In2BiRbCl6 in R3
functional: DFT (r2SCAN)
remark: doubtful: it relaxed to a cell whose proportions differ from the given one's by over 8%; without LO-TO splitting
highest-frequency Γ mode without LO–TO splitting: 250 cm⁻¹

RhYLiSb in F-43m
functional: mBEEF
me*: 0.37 m0

CdLiRbS2 in I-4m2
functional: PBEsol+D3(BJ)
remark: doubtful: it includes the strain energy of another functional's geometry
formation energy: -1.16 eV atom⁻¹

PbBrI in R-3m, -2% biaxial strain in the (0001) plane
functional: HSE12s
calculated VBM–CBM gap: 2.68 eV